Compound  Symmetry  System  Method  Remark  Result
ScCu8Sn3  P3m1  neutral Sn-on-Cu antisite (site 2 of 4), 36-atom cell, from the pure elements  PBEsol  -  E_form 0.9 eV
TaGeSb  -  film, in (100) orientation,, around 7 Å in thickness, indices relative to the ordered structure's axes, outermost Ta exchanged for Nb  r²SCAN  -  density of states within about 0.2 eV of the Fermi energy 0.762 states/eV per atom
orthorhombic MgPb4S4Se  Imm2, #44  -  HSE06  doubtful: it includes the strain energy of another functional's geometry  heat of formation -0.7 eV atom⁻¹
Mg2CoZn3  R-3m  -  LDA  -  density of states within about 0.4 eV of the Fermi energy 0.463 states/eV per atom